Within HSE06, the (010) surface of CuCdAlS3 (space group Cm) (3.8 Å film) is found to have a valence band maximum below the vacuum level of 6.17 eV.
Within r2SCAN, the (100) La$_2$ScGe$_2$ surface (space group #127) (14.9 Å thin film) (remark: doubtful: the smearing may have much effect on the result) is found to have an E$_{vac}$ − E$_F$ of 2.40 eV.
Within HISS, the (100) surface of AuAg2In (space group I-4m2) (4.2 Å film) (remark: doubtful: it includes the strain energy of another functional's geometry) is found to have an E$_{surf}$ of 0.83 J m⁻².
Within LDA, the Bi$_{\mathrm{Se}}$ defect in ordered Cd$_{0.5}$Hg$_{0.5}$Se (space group #122) (sublattice concentration 1/16) is found to have a substitution energy of 1.73 eV.
PtNiCu$_2$ (space group #119) was studied in MN15-L (remark: doubtful: the average over energy may be far from the value at the Fermi level itself, and can even change the other way), where its mean density of states in a window of roughly ±0.4 eV centred on E$_F$ equals 1.063 states/eV per atom.
Sn$_3$ZnO$_4$ (space group #6) was studied in DD-RSH-CAM, where its calculated band gap E$_g$ equals 1.50 eV.
the (0001) TiMo$_2$ surface (space group #164) (8.3 Å thin film) was studied in LDA, where its mean density of states in a window of roughly ±0.2 eV centred on E$_F$ equals 1.056 states/eV per atom.
Within r2SCAN, a two-dimensional crystal of Ca$_2$HgI$_4$ (space group #166) (1-layer) is found to have a calculated band gap E$_g$ of 3.58 eV.